First-principles data

Q: What does BEEF-vdW on rev-vdW-DF2 geometries give for an ordered monolayer of the carboxylic acid C12H25NO2 (R-COOH → RCOO* + ½ H2, R = 11-aminoundecyl) on bare Ru(0001) substrate (3.97 molecules/nm², 1 per cell) (remark: this kind of calculation missed its lab check; such changes were mostly too negative)?
A: The work-function modification Δϕ due to the coating is -2.38 eV.

Q: What does PBE0-D4//rev-vdW-DF2 give for gaseous FeC8H28N2Si4 in the saturated vapor over solid Fe2(C4H14NSi2)4 (C4H14NSi2 has SMILES C[SiH](C)[N-][SiH](C)C) (molecular crystal, SG P-1, 1 f.u./primitive cell) (remark: the same calculation in rev-vdW-DF2 missed its lab check on differences between like compounds; melting and decomposition are ignored; this method overstates metal-organics' vapor pressures, on average over tenfold; the crystal's bond lengths may be wrong, to judge by measurements)?
A: The mole fraction at the temperature giving a vapor pressure of 1 Torr is 0.21.

Q: What does harmonic transition-state theory on r2SCAN+rVV10//rev-vdW-DF2 give for Ta(CH3O)5(NH)* + H* → Ta(CH3O)4(NH)* + CH3OH* on the N-terminated ε-TaN(10-11) surface (remark: the same calculation in rev-vdW-DF2 missed its lab check on barriers; a much lower path may exist; further bonds break past the saddle)?
A: The log10 of the forward rate constant in s⁻¹ at 200 °C, per site at unit coverages is -10.2, the log10 of the forward rate constant in s⁻¹ at 300 °C, per site at unit coverages is -6.1, the log10 of the forward rate constant in s⁻¹ at 400 °C, per site at unit coverages is -3.2 and the common logarithm of the rate constant of the back reaction in s⁻¹ per site, at 300 °C and unit coverages is -1.8.

Task: estimate the transition-state theory on HSE06-D3(BJ)//r2SCAN+rVV10 result for the reaction N-AlH2(NMe3)* + NH3 → N-AlH(NH2)(NMe3)* + H2 (co-reactant's ligand exchange; following N-H* + AlH3(NMe3) → N-AlH2(NMe3)* + H2; the grafted Al is bonded to one N and two NH2 of the surface) on AlN(10-10), with one NH2 on each top Al and one H on each top N (0.93 nm² cell) (remark: r2SCAN+rVV10 missed its lab check on barriers).
Answer: base-10 logarithm of the forward reaction rate constant (s⁻¹) from the adsorbed complex at 300 °C 6.1 and base-10 logarithm of the forward reaction rate constant (s⁻¹) from the adsorbed complex at 400 °C 6.9

Q: What does r2SCAN give for an O atom (bonded to 2 In and 1 Ga; 3.93 Å from the defect) at an O vacancy (charge +2; the missing O was bonded to 1 In and 2 Ga; nearest metals Ga at 1.8 Å, Ga at 2.3 Å, In at 2.5 Å, In at 3.1 Å and In at 3.4 Å) in amorphous In-Ga mixed oxide with a molar In-to-Ga ratio of 1:1 (remark: not checked against measurements; a learned potential made the glass; without the cell's charged background, about 0.2 eV higher per unit of positive charge; with the core hole its sign may differ)?
A: The initial-state O 1s core-level shift (CLS) from the mean O binding energy in the defect-free film is -0.02 eV and the initial-state O 1s core-level binding energy shift relative to the same atom in the defect-free structure is 0.13 eV.

Task: estimate the r2SCAN+rVV10 result for Na single atom on defective free-standing 1H-WS2 monolayer with a seven-atom vacancy (1 W + its 6 S neighbours) (most stable binding configuration).
Answer: r_min(Na–S) 3.32 angstrom

Task: estimate the r2SCAN+rVV10 result for a V adatom on Pd(111) (remark: this method missed its lab check on barriers; functionals disagree on its spin; the slab's magnetism may be an artefact).
Answer: activation energy for adatom hopping along the easiest direction 0.123 eV

Task: estimate the PBEsol result for Cl replacing Cu at the Σ5 [001](210) symmetrical tilt boundary of fcc Cu (GB coverage of one Cl atom per 0.14 nm², uniaxial strain along the GB normal at 0 K with no lateral strain, 30-site bicrystal supercell, shortest dimension 3.6 Å, 12 Å between GBs, zero strain at the solute-free bicrystal length, positive in tension).
Answer: normal traction at 33.75% strain 15.0 GPa

Q: What does r2SCAN give for an O atom (neighbours Zn at 1.96 Å (which has 4 O), Zn at 1.98 Å (4 O), Zn at 2.01 Å (5 O), In at 2.12 Å (4 O); 3.17 Å from the defect) at an O vacancy with one H 2.0 Å away (charge 0; as H on metal; the missing O was bonded to 2 In and 2 Zn; the metals nearest to the vacant site are Zn at 1.9 Å, In at 2.0 Å, In at 2.2 Å, Zn at 3.0 Å and Zn at 3.3 Å) in amorphous In-Zn oxide (In:Zn = 1:2) (remark: not checked against measurements; a learned potential made the glass; it may ionize in a larger cell; this form is never the stable one in HSE06)?
A: The A_iso(¹⁷O) is -42.0 MHz, the smallest-magnitude principal value of the ¹⁷O hyperfine tensor is -32.9 MHz, the intermediate-magnitude ¹⁷O A-tensor principal component is -33.0 MHz and the ¹⁷O HFC tensor principal value of greatest magnitude is -60.0 MHz.

Task: estimate the DD-PBE0 + transition-state theory with r2SCAN prefactors result for H at an interstitial site in amorphous In-Ga oxide (In:Ga = 3:1 at. ratio) (180-atom supercell, sample 8) (remark: a learned potential made the glass; the activation energy is too high, to judge by measurements).
Answer: log10(D [cm²/s]) (q = +1, T = 100 °C) -20.7, log10(D [cm²/s]) (q = +1, T = 200 °C) -16.7, log10(D [cm²/s]) (q = +1, T = 300 °C) -14.0 and log10(D [cm²/s]) (q = +1, T = 400 °C) -12.2

Task: estimate the rev-vdW-DF2 result for the reaction Zr(CH3O)(MeCp)2* → Zr(CH3O)(MeCp)* + (MeCp)* on Si-terminated ZrSi2(021) (axes c < a < b) (remark: this method puts whole depositions too far uphill).
Answer: ΔE of reaction with adsorbates at infinite separation -0.62 eV

Q: What does binary-encounter-Bethe (BEB) theory on Hartree-Fock orbitals with an ωB97M-V threshold give for gaseous Ni(CO)2(NCMe) (name: (acetonitrile)dicarbonylnickel) (remark: not checked against measurements; its ionization threshold is unsure)?
A: The electron-impact TICS at 50 eV is 11.6 Å², the electron-impact TICS at 70 eV is 13.2 Å², the electron-impact TICS at 100 eV is 13.8 Å², the electron-impact TICS at 200 eV is 12.3 Å², the electron-impact TICS at 500 eV is 8.08 Å² and the electron-impact TICS at 1000 eV is 5.15 Å².

Q: What does r2SCAN+rVV10 give for a Zr atom (bonded to 4 O, and to O of the surface) of intact adsorbed Zr(OiPr)4 on SiO2(101) (α-cristobalite, single SiOH: 4.9 nm⁻²) (adsorbed at a surface density of 0.61 × 10¹⁴ per cm²) (remark: at best metastable, as a reacted form is lower)?
A: The minimum Zr–O bond length is 1.93 angstrom, the length of the longest zirconium–oxygen bond is 2.02 angstrom, the adsorbate–substrate bond distance d(Zr–O) is 2.42 angstrom and the height z (z = 0 at the top heavy atom of the adsorbate-free surface) is 2.2 angstrom.

Task: estimate the r2SCAN result for an O atom (bonded to 2 Ga and 1 Zn; 3.00 Å from the defect) at an O vacancy holding two H (charge +2; as one H on metal and a hydroxyl; the missing O was bonded to 3 Ga; nearest metals Ga at 1.9 Å, Ga at 2.0 Å, Ga at 2.1 Å, Zn at 3.0 Å and Ga at 3.1 Å) in amorphous Ga-Zn oxide (Ga:Zn = 5:1) (remark: such values missed their lab check; a learned potential made the glass).
Answer: ¹⁷O quadrupolar coupling constant C_Q 4.77 MHz and quadrupole asymmetry parameter η 0.62

Task: estimate the HSE06-D3//r2SCAN+rVV10 result for SiMe3(NMe2) adsorbed on bare tetragonal SrTiO3(001), TiO2-ended (coverage 0.83 per nm², intact) (remark: not checked against measurements; the real surface's reconstruction is left out; at best metastable, as a reacted form is lower in r2SCAN+rVV10).
Answer: adsorption energy (negative if bound) -1.81 eV

Q: What does r2SCAN give for a Ga atom (with a share of the trapped electrons; neighbours O at 1.87, 1.95 and 1.97 Å; nearest metal Ga at 2.42 Å; 1.6 Å from the defect) at an O vacancy (charge 0; the missing O was bonded to 3 Ga; nearest metals Ga at 1.4 Å, Ga at 1.6 Å, Ga at 2.3 Å, In at 3.2 Å and In at 3.7 Å) in amorphous In-Ga mixed oxide with a molar In-to-Ga ratio of 1:2 (remark: a learned potential made the glass; includes a lasting rearrangement of the glass)?
A: The gain ΔNs in sphere-integrated s-state occupation, referenced to the same atom in the defect-free system is 0.13.

Task: estimate the HSE06 result for Sr on Hf's site next to Ta on Hf's site in HfZrO4 (Pc) (polar orthorhombic phase, Hf and Zr in alternate (001) planes, charge 0, spin 1/2, about C1 symmetry, nucleus: O with 1 O at 2.08 Å, 2 Zr at 2.20 to 2.33 Å and 2 Hf at 2.21 to 2.24 Å, 2.08 Å from the atom with the most spin) (remark: this charge is never the stable one).
Answer: isotropic hyperfine interaction with the oxygen-17 nucleus -74.7 MHz, A_dip(¹⁷O) (A∥ = A_iso + 2A_dip) -59.0 MHz, CQ(¹⁷O) -5.41 MHz, η 0.31, local spin population from Voronoi analysis 0.357 electrons and l = 0 projected spin population in the atom's PAW sphere 0.011 electrons

Task: estimate the HSE06 result for an O vacancy holding one H in amorphous In-Sn oxide (In:Sn = 5:1) (mean over sites) (remark: a learned potential made the glass; not checked against measurements; leaves out levels buried in the valence band, so may be too shallow; some of its traps are shallow in r2SCAN, and may ionise in a larger cell).
Answer: filled KS defect level referenced to the conduction-band minimum, charge -1 -0.53 eV

Q: What does HSE06 on r2SCAN geometries give for an O atom (bonded to 1 Ga and 2 Zn; 3.56 Å from the defect) at interstitial H (charge +1; as a hydroxyl; nearest metals Zn at 2.3 Å, Zn at 2.5 Å, Ga at 2.6 Å, Zn at 2.8 Å and Zn at 2.9 Å) in amorphous Ga-Zn mixed oxide with a molar Ga-to-Zn ratio of 1:2 (remark: such values missed their lab check; a learned potential made the glass)?
A: The ¹⁷O quadrupolar coupling constant C_Q is 4.91 MHz.

Q: What does B3LYP-D4/C-PCM with no outer waters give for [MoO2(C3H2O4)(C3H3O4)(H2O)]- (solvent: water) (distorted octahedral, singlet, ligand bound by 3 carboxyl O, protonated at carboxyl O; ligand, in any protonation state: malonate)?
A: The O-H bond distance (most positive H) is 0.970 angstrom, the zero-point energy correction is 398.4 kJ/mol and the coordination number of Mo is 6.

Task: estimate the r2SCAN ΔSCF on r2SCAN+rVV10 geometries result for a C atom (bonded to O and 2 C, and to O of the surface) of intact adsorbed acetylacetone (enol) on hydroxylated h-La2O3(0001) with 10.0 OH nm⁻² (adsorbed at a surface density of 0.83 × 10¹⁴ per cm²) (remark: its lab check passed, but had no case like this; one of several forms of this termination; the surface is metastable, as it has a lower form; at best metastable, as a reacted form is lower; a bond of the surface opens; a little less sure, as it converged slowly).
Answer: C 1s core ionization energy (relative to the vacuum level of the surface with no adsorbate, calibrated using one experimental peak) 291.26 eV

Q: What does r2SCAN+rVV10 give for an O vacancy near the interface of SiO2 on Si(001) (5.9 Å into the amorphous SiO2 from interface 1, total charge 0, reaction: Si-Si + a free H atom → Si• + H-Si, or a bridge of H) (remark: one path at one site in one model; the climb out of an intermediate well exceeds this barrier; more than one step, with one saddle converged; not checked against measurements)?
A: The energy barrier from the initial state to the transition state is 0.17 eV.

Q: What does r2SCAN molecular dynamics give for one impact of a neutral 25 eV Ar atom on bare TiN(100) (incident along the normal, aimed at a point 0.1 Å from the highest atom, which is N, on a line that passes 0.10 Å from N at the top and 0.10 Å from Ti 2.2 Å below the top, slab at 0 K) (remark: not checked against measurements; one trajectory, not a mean)?
A: The substrate broken-bond count (final state) is 0.00.

Task: estimate the r2SCAN ΔSCF on r2SCAN+rVV10 geometries result for a C atom (in a molecule with no bond to the surface; bonded to 3 H and C; one of 3 alike) of intact adsorbed NEt3 on dimerized Si(100) (2×1) fully covered by OH/H pairs, one per dimer, with the OH groups in line along one side of the row (adsorbed at a surface density of 0.85 × 10¹⁴ per cm²) (remark: the surface is metastable, as it has a lower form).
Answer: C 1s core ionization energy (relative to the vacuum level of the surface with no adsorbate, calibrated using one experimental peak) 289.72 eV

Q: What does LDA on r2SCAN+rVV10 geometries give for a shorted capacitor of tetragonal (P4mm) PbZr0.5Ti0.5O3 (001) between Ni-ended NiAl(001) electrodes (16 cation planes thick, ending in (Zr,Ti)O2 below and PbO above, ordered alloy, CsCl-type NiAl strained to fit the film, abrupt single-domain model, at the top electrode) (remark: the same calculation in r2SCAN+rVV10 missed its lab check; carriers spilled into the film in r2SCAN+rVV10, so barriers and fields reflect a pinned band edge, not the interface; includes any change in the interface's bonding)?
A: The Φn(P away from electrode) − Φn(P toward electrode) is 0.88 eV.

Task: estimate the PBEsol result for the band of the Hf-N stretch of N bonded to two C and Hf (mixed with the rock of CH3 bonded to N; symmetric N-C stretch of CH3 bonded to N; 2 modes per cell) at the reacting site after the step S-H* + Hf(NMe2)4 → S-Hf(NMe2)3* + HNMe2 on 2×1-reconstructed (100) face of germanium with each row consisting of identically oriented SH–Ge–Ge–H dimers (cell area 1.3 nm²) (remark: not checked against measurements; the product may have lower forms; rough, from few k-points).
Answer: in-plane IR intensity per cell (x + y) 48 km/mol

Task: estimate the HSE06 ΔSCF result for an Al atom (bonded to 1 O at 1.81 Å and 3 N at 1.90 to 1.93 Å; bonded to the added O; 1.3 Å into the Al0.25Ga0.75N from the interface at the N face (000-1) of Al0.25Ga0.75N) at an N dangling bond (backed by two Al and one Ga) with O in place of the N (charge 0; 1.0 Å into the Al0.25Ga0.75N from the interface at the N face (000-1) of Al0.25Ga0.75N) in a stack of SiO2/Al0.25Ga0.75N structure with polar interfaces (remark: atoms' shifts narrowly missed their lab check; one small model of the interface; the frozen core made Al's shifts 12% off in test molecules).
Answer: Al 2p chemical shift relative to the same atom in the absence of the defect 0.32 eV

Q: What does r2SCAN+rVV10 give for the reaction Ge-Ge + HF → Ge-F + H-Ge of one molecule with one Ge-Ge bond in a-GeSe (one typical bond, r = 2.55 Å, attacked Ge with CN_Se = 2 and CN_Ge = 2, leaving Ge with CN_Se = 3 and CN_Ge = 1, leaving-atom angles to the bond 105°/115°/132°) (remark: a learned potential made the glass)?
A: The ZPE correction to the energy of the reactant complex (relative to the isolated molecule and pristine glass) is 0.04 eV, the ΔZPE‡ relative to the separated gas molecule and glass host is -0.02 eV and the ZPE correction to the reaction energy (from the gas-phase molecule and pristine glass) is 0.02 eV.

Task: estimate the PBEsol on r2SCAN+rVV10 geometries result for a (100) superlattice of anatase TiO2 and HfO2 (3 and 1 cation planes in turn, stress-free, space group P21/m, the ideal anatase cell's axes) (remark: not checked against measurements).
Answer: site-averaged aa component of the Ti Born effective charge tensor 6.35 e, average Born dynamical charge of Ti along b 6.28 e, mean titanium Born dynamical charge along c 5.49 e, site-averaged aa component of the Hf Born effective charge tensor 5.99 e, average Born dynamical charge of Hf along b 5.35 e and mean hafnium Born dynamical charge along c 5.37 e

Task: estimate the r2SCAN+rVV10 result for the SnS-type monolayer Ge2STe with Ge and S in the upper half and Ge and Te in the lower half (second-lowest form kept from a search in a 2×2 cell, on the polar form's lattice, space group Cm) (remark: not checked against measurements; only roughly relaxed, and may have returned to the polar or another known form).
Answer: magnitude of the potential step across it 0.10 V and thickness from atomic positions (z_max − z_min) 2.93 angstrom

Q: What does r2SCAN+rVV10 give for the reaction SrBr* + F* + HBr(g) → SrBr2* + HF(g) at a top Sr atom (originally bonded to 7 F) on SrF2(111) (1.29 nm² cell) (remark: not checked against measurements; a state may be metastable)?
A: The ΔE of ligand uptake is -0.16 eV.

Q: What does HSE06 give for oxygen vacancy in amorphous gallium–zinc oxide (Ga:Zn atomic ratio 1:1) (O site with 1 Ga + 2 Zn neighbours, averaged over 3 sites) (remark: a learned potential made the glass; not checked against measurements)?
A: The minimum one-hop energy barrier for vacancy migration, charge +2 is 0.58 eV.